Crystal, Space group, Method, Result
Cu3(PO4)2, P-1, r²SCAN shifted to the HSE06 gap, refractive index at long wavelengths 1.84; electronic permittivity 3.40; refractive index at 589 nm 1.89; birefringence at long wavelengths 0.194; birefringence at 589 nm 0.236; Abbe number 22
Er2SiO4Se, Pbcm, r²SCAN shifted to the HSE06 gap, refractive index at long wavelengths 2.16; electronic permittivity 4.68; refractive index at 589 nm 2.24; birefringence at long wavelengths 0.037; birefringence at 589 nm 0.042; Abbe number 21
C12H6N4, P2_1/c, r²SCAN+rVV10 shifted to the HSE06 gap, refractive index at long wavelengths 1.88; electronic permittivity 3.54; refractive index at 589 nm 1.96; birefringence at long wavelengths 0.646; birefringence at 589 nm 0.735; Abbe number 16
Cs2RbAlSb2, Ibam, r²SCAN+rVV10 shifted to the HSE06 gap, refractive index at long wavelengths 2.63; electronic permittivity 6.90; refractive index at 589 nm 3.24; birefringence at long wavelengths 0.142; birefringence at 589 nm 0.431; onset of direct absorption at 1 per μm 1.73 eV
AgGeTaO5, C2/c, r²SCAN shifted to the HSE06 gap, refractive index at long wavelengths 1.98; electronic permittivity 3.93; refractive index at 589 nm 2.03; birefringence at long wavelengths 0.069; birefringence at 589 nm 0.080; Abbe number 31
HgC12N6H8Cl2, P-1, r²SCAN+rVV10 shifted to the HSE06 gap, refractive index at long wavelengths 1.91; electronic permittivity 3.64; refractive index at 589 nm 2.00; birefringence at long wavelengths 0.461; birefringence at 589 nm 0.539; onset of direct absorption at 1 per μm 2.59 eV
LuAsO4, I4_1/amd, r²SCAN shifted to the HSE06 gap, refractive index at long wavelengths 1.82; electronic permittivity 3.32; refractive index at 589 nm 1.84; birefringence at long wavelengths 0.094; birefringence at 589 nm 0.097; Abbe number 58
Li2MgCrF6, P1, r²SCAN+U shifted to the HSE06 gap, refractive index at long wavelengths 1.42; electronic permittivity 2.02; refractive index at 589 nm 1.43; birefringence at long wavelengths 0.004; birefringence at 589 nm 0.004; Abbe number 97
TlU2O6, Imma, r²SCAN+U shifted to the HSE06 gap, refractive index at long wavelengths 2.03; electronic permittivity 4.12; refractive index at 589 nm 2.10; birefringence at long wavelengths 0.025; birefringence at 589 nm 0.030; Abbe number 21
VOF3, P4_1, r²SCAN shifted to the HSE06 gap, refractive index at long wavelengths 1.78; electronic permittivity 3.18; refractive index at 589 nm 1.82; birefringence at long wavelengths 0.015; birefringence at 589 nm 0.015; Abbe number 32
K3Sr2PtO6, C2/m, r²SCAN shifted to the HSE06 gap, refractive index at long wavelengths 2.43; electronic permittivity 5.88; refractive index at 589 nm 1.64; birefringence at long wavelengths 0.787; birefringence at 589 nm 0.665; onset of direct absorption at 1 per μm 1.27 eV
KLiSeF6, P312, r²SCAN shifted to the HSE06 gap, refractive index at long wavelengths 1.57; electronic permittivity 2.47; refractive index at 589 nm 1.60; birefringence at long wavelengths 0.011; birefringence at 589 nm 0.011; Abbe number 31
LiPbYCl6, P-31c, r²SCAN shifted to the HSE06 gap + SOC, refractive index at long wavelengths 1.89; electronic permittivity 3.56; refractive index at 589 nm 1.94; birefringence at long wavelengths 0.006; birefringence at 589 nm 0.004; Abbe number 23
HgCd7Te8, F-43m, r²SCAN+rVV10 shifted to the HSE06 gap, refractive index at long wavelengths 2.77; electronic permittivity 7.66; refractive index at 589 nm 3.07; onset of direct absorption at 1 per μm 1.30 eV; theoretical onset above band gap 0.03 eV; onset of direct absorption at 10 per μm 2.50 eV
K2LaBiS4, P2/m, r²SCAN shifted to the HSE06 gap + SOC, refractive index at long wavelengths 2.48; electronic permittivity 6.15; refractive index at 589 nm 2.76; birefringence at long wavelengths 0.227; birefringence at 589 nm 0.357; onset of direct absorption at 1 per μm 2.46 eV
Y2MnSnO6, R3, r²SCAN+U shifted to the HSE06 gap, refractive index at long wavelengths 1.95; electronic permittivity 3.82; refractive index at 589 nm 1.99; birefringence at long wavelengths 0.040; birefringence at 589 nm 0.042; Abbe number 35
Ba8Te4Se3S, R-3m, r²SCAN+rVV10 shifted to the HSE06 gap, refractive index at long wavelengths 2.27; electronic permittivity 5.15; refractive index at 589 nm 2.45; birefringence at long wavelengths 0.006; birefringence at 589 nm 0.002; onset of direct absorption at 1 per μm 2.70 eV
SrLa2P2N6, P-1, r²SCAN shifted to the HSE06 gap, refractive index at long wavelengths 2.28; electronic permittivity 5.22; refractive index at 589 nm 2.38; birefringence at long wavelengths 0.151; birefringence at 589 nm 0.167; Abbe number 18
Cs3PbIn3Br8, R-3m, r²SCAN+rVV10 shifted to the HSE06 gap, refractive index at long wavelengths 1.91; electronic permittivity 3.64; refractive index at 589 nm 1.98; birefringence at long wavelengths 0.014; birefringence at 589 nm 0.016; Abbe number 16
Sr2YInS5, Cmc2_1, r²SCAN shifted to the HSE06 gap, refractive index at long wavelengths 2.33; electronic permittivity 5.43; refractive index at 589 nm 2.45; birefringence at long wavelengths 0.017; birefringence at 589 nm 0.025; Abbe number 14
Li4SmY3S8, R-3m, r²SCAN shifted to the HSE06 gap, refractive index at long wavelengths 2.32; electronic permittivity 5.39; refractive index at 589 nm 2.44; birefringence at long wavelengths 0.090; birefringence at 589 nm 0.109; Abbe number 15
NHS2O4Cl2, P2_1/c, r²SCAN+rVV10 shifted to the HSE06 gap, refractive index at long wavelengths 1.68; electronic permittivity 2.82; refractive index at 589 nm 1.70; birefringence at long wavelengths 0.087; birefringence at 589 nm 0.097; Abbe number 50
RbNa2Tl3Cl6, C2/m, r²SCAN+rVV10 shifted to the HSE06 gap, refractive index at long wavelengths 1.85; electronic permittivity 3.44; refractive index at 589 nm 1.90; birefringence at long wavelengths 0.027; birefringence at 589 nm 0.030; Abbe number 24
CeZrSe4, C2/m, r²SCAN+rVV10 shifted to the HSE06 gap, refractive index at long wavelengths 2.90; electronic permittivity 8.43; refractive index at 589 nm 3.60; birefringence at long wavelengths 0.481; birefringence at 589 nm 0.798; onset of direct absorption at 1 per μm 1.92 eV